Computed values

N on O's site near the interface of amorphous HfO2 on amorphous InGa3Zn2O8, 1.9 Å into the amorphous HfO2 from interface 1, at a site bonded to 3 Hf + 1 Zn; HISS (remark: one site in one model; a metastable level in HSE06; includes a wider rearrangement of the stack; the same calculation in HSE06 missed its lab check); (+2/+1) charge transition level above the VBM of amorphous InGa3Zn2O8: 2.70 eV